{"compound": "alpha-Al2O3", "space_group": "R-3c", "system": "Hf on Al's site next to Hf on Al's site, charge -2, atom: O with 2 Al at 1.72 to 1.84 Å and 2 Hf at 2.02 Å, 2.0 Å from the defect", "method": "PBEsol ΔSCF on r²SCAN geometries", "remark": "such values missed their lab check", "O 1s BE shift vs. pristine crystal [eV]": -1.42}
{"compound": "Mo", "space_group": "Im-3m", "system": "B-H pair (interstitial B and interstitial H), 108-site supercell", "method": "DFT-r2SCAN", "B–H interatomic distance (most energetically favourable geometry identified) [Å]": 3.60}
{"compound": "HfZrO4", "space_group": "Pc", "system": "N on O's site, on the O site with 2 Hf + 2 Zr neighbours at a mean 2.19 Å, net spin 0 μB at charge +5 and 1 μB at charge +4, in a metastable form at charge +5", "method": "HISS", "remark": "it has rearranged away from the named sites; one charge is never the lowest (negative U); an unsure charge correction; a lower structure may be missing", "configuration coordinate displacement ΔQ for the +5/+4 transition [amu^½ Å]": 3.04, "maximum ionic displacement between the +5 and +4 charge states [Å]": 0.19}
{"compound": "amorphous In-Zn-O with In:Zn = 5:1", "system": "O atom (neighbours In at 2.08 Å (which has 6 O), In at 2.10 Å (5 O), In at 2.14 Å (6 O); 2.75 Å from the defect) at interstitial H (charge -1; as H on metal; nearest metals In at 1.9 Å, In at 2.0 Å, Zn at 2.7 Å, In at 3.2 Å and In at 3.4 Å)", "method": "HSE06 on r²SCAN geometries", "remark": "such values missed their lab check; a learned potential made the glass; usually not the lowest form at this charge", "¹⁷O quadrupolar coupling constant C_Q [MHz]": 4.19, "asymmetry parameter of the nuclear quadrupole interaction": 0.23}